Task: estimate the r2SCAN shifted to the HSE06 gap + spin-orbit coupling result for AsI$_{6}$Li$_{2}$Na (R3).
Answer: direct optical absorption onset E$_{onset}$ at 1 μm⁻¹ 2.80 eV, computed absorption threshold measured from the band-gap energy 0.01 eV, direct optical absorption onset E$_{onset}$ at 10 μm⁻¹ 2.97 eV, α$_{dir}$(589 nm) 0.00 per μm and maximum theoretical PV efficiency for a 0.5-micrometer-thick absorber (direct absorption only) 6.9 %

Q: What does r2SCAN shifted to the HSE06 gap give for MgAu$_{2}$F$_{8}$ (magnesium gold fluoride) (P2$_{1}$/c)?
A: The direct optical absorption onset E$_{onset}$ at 1 μm⁻¹ is 4.30 eV, the computed absorption threshold measured from the band-gap energy is 0.12 eV, the direct optical absorption onset E$_{onset}$ at 10 μm⁻¹ is 6.06 eV, the α$_{dir}$(589 nm) is 0.00 per μm and the maximum theoretical PV efficiency for a 0.5-micrometer-thick absorber (direct absorption only) is 0.0 %.

Task: estimate the r2SCAN+U shifted to the HSE06 gap result for FeGeLi$_{2}$O$_{4}$ (Pmn2$_{1}$).
Answer: direct optical absorption onset E$_{onset}$ at 1 μm⁻¹ 3.86 eV, computed absorption threshold measured from the band-gap energy 1.10 eV, direct optical absorption onset E$_{onset}$ at 10 μm⁻¹ 5.38 eV, α$_{dir}$(589 nm) 0.00 per μm and maximum theoretical PV efficiency for a 0.5-micrometer-thick absorber (direct absorption only) 1.1 %

Task: estimate the r2SCAN shifted to the HSE06 gap result for Ba$_{6}$Sc$_{2}$W$_{3}$O$_{18}$ (barium scandium tungsten oxide) (R$\bar{3}$m).
Answer: direct optical absorption onset E$_{onset}$ at 1 μm⁻¹ 4.26 eV, computed absorption threshold measured from the band-gap energy 0.14 eV, direct optical absorption onset E$_{onset}$ at 10 μm⁻¹ 4.76 eV, α$_{dir}$(589 nm) 0.00 per μm and maximum theoretical PV efficiency for a 0.5-micrometer-thick absorber (direct absorption only) 0.0 %

Q: What does r2SCAN+rVV10 shifted to the HSE06 gap give for C₆H₆AgN₃O₅ (P1̄)?
A: The direct optical absorption onset E$_{onset}$ at 1 μm⁻¹ is 3.65 eV, the computed absorption threshold measured from the band-gap energy is 0.51 eV, the direct optical absorption onset E$_{onset}$ at 10 μm⁻¹ is 4.37 eV, the α$_{dir}$(589 nm) is 0.00 per μm and the maximum theoretical PV efficiency for a 0.5-micrometer-thick absorber (direct absorption only) is 0.9 %.

Task: estimate the r2SCAN+rVV10 shifted to the HSE06 gap result for K$_{3}$Pb$_{2}$PaS$_{6}$ (potassium lead protactinium sulfide) (C2/m).
Answer: direct optical absorption onset E$_{onset}$ at 1 μm⁻¹ 3.19 eV, computed absorption threshold measured from the band-gap energy 0.50 eV, direct optical absorption onset E$_{onset}$ at 10 μm⁻¹ 3.54 eV, α$_{dir}$(589 nm) 0.00 per μm and maximum theoretical PV efficiency for a 0.5-micrometer-thick absorber (direct absorption only) 3.0 %

Task: estimate the r2SCAN shifted to the HSE06 gap result for AsF$_{6}$Tl (R$\bar{3}$).
Answer: direct optical absorption onset E$_{onset}$ at 1 μm⁻¹ 6.37 eV, computed absorption threshold measured from the band-gap energy 0.12 eV, direct optical absorption onset E$_{onset}$ at 10 μm⁻¹ 6.42 eV, α$_{dir}$(589 nm) 0.00 per μm and maximum theoretical PV efficiency for a 0.5-micrometer-thick absorber (direct absorption only) 0.0 %

Q: What does r2SCAN+U shifted to the HSE06 gap give for BaSr$_{2}$Fe$_{2}$O$_{6}$ (barium strontium iron oxide) (I4/mmm)?
A: The direct optical absorption onset E$_{onset}$ at 1 μm⁻¹ is 3.72 eV, the computed absorption threshold measured from the band-gap energy is 0.84 eV, the direct optical absorption onset E$_{onset}$ at 10 μm⁻¹ is 4.00 eV, the α$_{dir}$(589 nm) is 0.00 per μm and the maximum theoretical PV efficiency for a 0.5-micrometer-thick absorber (direct absorption only) is 0.7 %.

Q: What does r2SCAN shifted to the HSE06 gap give for O$_{6}$Sr$_{3}$Te (P$\bar{1}$)?
A: The direct optical absorption onset E$_{onset}$ at 1 μm⁻¹ is 5.67 eV, the computed absorption threshold measured from the band-gap energy is 0.55 eV, the direct optical absorption onset E$_{onset}$ at 10 μm⁻¹ is 6.07 eV, the α$_{dir}$(589 nm) is 0.00 per μm and the maximum theoretical PV efficiency for a 0.5-micrometer-thick absorber (direct absorption only) is 0.0 %.

Q: What does r2SCAN+rVV10 shifted to the HSE06 gap give for CuBe$_{2}$Cl$_{6}$ (copper beryllium chloride) (C2/c)?
A: The direct optical absorption onset E$_{onset}$ at 1 μm⁻¹ is 2.94 eV, the computed absorption threshold measured from the band-gap energy is 0.08 eV, the direct optical absorption onset E$_{onset}$ at 10 μm⁻¹ is 2.97 eV, the α$_{dir}$(589 nm) is 0.00 per μm and the maximum theoretical PV efficiency for a 0.5-micrometer-thick absorber (direct absorption only) is 5.0 %.

Q: What does r2SCAN+rVV10 shifted to the HSE06 gap give for Cs$_{3}$Sr$_{2}$PbBr$_{9}$ (cesium strontium lead bromide) (P$\bar{3}$m1)?
A: The direct optical absorption onset E$_{onset}$ at 1 μm⁻¹ is 5.01 eV, the computed absorption threshold measured from the band-gap energy is 0.17 eV, the direct optical absorption onset E$_{onset}$ at 10 μm⁻¹ is 5.15 eV, the α$_{dir}$(589 nm) is 0.00 per μm and the maximum theoretical PV efficiency for a 0.5-micrometer-thick absorber (direct absorption only) is 0.0 %.

Q: What does r2SCAN shifted to the HSE06 gap give for H$_{6}$NO$_{4}$P (I$\bar{4}$2d)?
A: The direct optical absorption onset E$_{onset}$ at 1 μm⁻¹ is 8.36 eV, the computed absorption threshold measured from the band-gap energy is 0.94 eV, the direct optical absorption onset E$_{onset}$ at 10 μm⁻¹ is 9.06 eV, the α$_{dir}$(589 nm) is 0.00 per μm and the maximum theoretical PV efficiency for a 0.5-micrometer-thick absorber (direct absorption only) is 0.0 %.

Q: What does r2SCAN+U shifted to the HSE06 gap give for RbCeMgBr$_{6}$ (rubidium cerium magnesium bromide) (P$\bar{3}$1c)?
A: The direct optical absorption onset E$_{onset}$ at 1 μm⁻¹ is 6.15 eV, the computed absorption threshold measured from the band-gap energy is 1.35 eV, the direct optical absorption onset E$_{onset}$ at 10 μm⁻¹ is 7.16 eV, the α$_{dir}$(589 nm) is 0.00 per μm and the maximum theoretical PV efficiency for a 0.5-micrometer-thick absorber (direct absorption only) is 0.0 %.

Q: What does r2SCAN shifted to the HSE06 gap give for Li$_{2}$O$_{20}$P$_{4}$U$_{3}$ (P$\bar{1}$)?
A: The direct optical absorption onset E$_{onset}$ at 1 μm⁻¹ is 4.74 eV, the computed absorption threshold measured from the band-gap energy is 0.14 eV, the direct optical absorption onset E$_{onset}$ at 10 μm⁻¹ is 5.08 eV, the α$_{dir}$(589 nm) is 0.00 per μm and the maximum theoretical PV efficiency for a 0.5-micrometer-thick absorber (direct absorption only) is 0.0 %.

Q: What does r2SCAN shifted to the HSE06 gap give for K$_{2}$TaF$_{7}$ (potassium tantalum fluoride) (Pnma)?
A: The direct optical absorption onset E$_{onset}$ at 1 μm⁻¹ is 8.09 eV, the computed absorption threshold measured from the band-gap energy is 0.10 eV, the direct optical absorption onset E$_{onset}$ at 10 μm⁻¹ is 8.67 eV, the α$_{dir}$(589 nm) is 0.00 per μm and the maximum theoretical PV efficiency for a 0.5-micrometer-thick absorber (direct absorption only) is 0.0 %.

Q: What does r2SCAN shifted to the HSE06 gap give for Cs$_{2}$F$_{5}$NaORu (I4mm)?
A: The direct optical absorption onset E$_{onset}$ at 1 μm⁻¹ is 3.74 eV, the computed absorption threshold measured from the band-gap energy is 0.39 eV, the direct optical absorption onset E$_{onset}$ at 10 μm⁻¹ is 5.65 eV, the α$_{dir}$(589 nm) is 0.00 per μm and the maximum theoretical PV efficiency for a 0.5-micrometer-thick absorber (direct absorption only) is 0.4 %.

Q: What does r2SCAN shifted to the HSE06 gap give for ClF$_{2}$NaSn (P2$_{1}$/m)?
A: The direct optical absorption onset E$_{onset}$ at 1 μm⁻¹ is 4.71 eV, the computed absorption threshold measured from the band-gap energy is 0.21 eV, the direct optical absorption onset E$_{onset}$ at 10 μm⁻¹ is 4.85 eV, the α$_{dir}$(589 nm) is 0.00 per μm and the maximum theoretical PV efficiency for a 0.5-micrometer-thick absorber (direct absorption only) is 0.0 %.

Task: estimate the r2SCAN shifted to the HSE06 gap result for Na$_{4}$CdUO$_{6}$ (sodium cadmium uranium oxide) (C2/m).
Answer: direct optical absorption onset E$_{onset}$ at 1 μm⁻¹ 3.94 eV, computed absorption threshold measured from the band-gap energy 0.14 eV, direct optical absorption onset E$_{onset}$ at 10 μm⁻¹ 4.69 eV, α$_{dir}$(589 nm) 0.00 per μm and maximum theoretical PV efficiency for a 0.5-micrometer-thick absorber (direct absorption only) 0.1 %

Task: estimate the r2SCAN shifted to the HSE06 gap result for BiNO$_{5}$Sr (Cm).
Answer: direct optical absorption onset E$_{onset}$ at 1 μm⁻¹ 3.52 eV, computed absorption threshold measured from the band-gap energy 0.25 eV, direct optical absorption onset E$_{onset}$ at 10 μm⁻¹ 5.17 eV, α$_{dir}$(589 nm) 0.00 per μm and maximum theoretical PV efficiency for a 0.5-micrometer-thick absorber (direct absorption only) 1.1 %

Q: What does r2SCAN+rVV10 shifted to the HSE06 gap give for Rb$_{2}$NaCaBr$_{5}$ (rubidium sodium calcium bromide) (Cmc2$_{1}$)?
A: The direct optical absorption onset E$_{onset}$ at 1 μm⁻¹ is 5.43 eV, the computed absorption threshold measured from the band-gap energy is 0.08 eV, the direct optical absorption onset E$_{onset}$ at 10 μm⁻¹ is 6.35 eV, the α$_{dir}$(589 nm) is 0.00 per μm and the maximum theoretical PV efficiency for a 0.5-micrometer-thick absorber (direct absorption only) is 0.0 %.

Q: What does r2SCAN shifted to the HSE06 gap give for BaHfGe2O7 (C2)?
A: The direct optical absorption onset E$_{onset}$ at 1 μm⁻¹ is 5.80 eV, the computed absorption threshold measured from the band-gap energy is 0.31 eV, the direct optical absorption onset E$_{onset}$ at 10 μm⁻¹ is 6.66 eV, the α$_{dir}$(589 nm) is 0.00 per μm and the maximum theoretical PV efficiency for a 0.5-micrometer-thick absorber (direct absorption only) is 0.0 %.

Task: estimate the r2SCAN shifted to the HSE06 gap result for NaO$_{7}$P$_{2}$Sc (P2$_{1}$/c).
Answer: direct optical absorption onset E$_{onset}$ at 1 μm⁻¹ 7.22 eV, computed absorption threshold measured from the band-gap energy 0.09 eV, direct optical absorption onset E$_{onset}$ at 10 μm⁻¹ 7.36 eV, α$_{dir}$(589 nm) 0.00 per μm and maximum theoretical PV efficiency for a 0.5-micrometer-thick absorber (direct absorption only) 0.0 %

Task: estimate the r2SCAN shifted to the HSE06 gap + spin-orbit coupling result for Bi$_{6}$O$_{15}$P$_{2}$Zn (C2).
Answer: direct optical absorption onset E$_{onset}$ at 1 μm⁻¹ 3.92 eV, computed absorption threshold measured from the band-gap energy 0.26 eV, direct optical absorption onset E$_{onset}$ at 10 μm⁻¹ 4.45 eV, α$_{dir}$(589 nm) 0.00 per μm and maximum theoretical PV efficiency for a 0.5-micrometer-thick absorber (direct absorption only) 0.3 %

Task: estimate the r2SCAN shifted to the HSE06 gap result for PbZr$_{3}$O$_{8}$ (lead zirconium oxide) (I$\bar{4}$2m).
Answer: direct optical absorption onset E$_{onset}$ at 1 μm⁻¹ 3.69 eV, computed absorption threshold measured from the band-gap energy 0.10 eV, direct optical absorption onset E$_{onset}$ at 10 μm⁻¹ 4.03 eV, α$_{dir}$(589 nm) 0.00 per μm and maximum theoretical PV efficiency for a 0.5-micrometer-thick absorber (direct absorption only) 0.6 %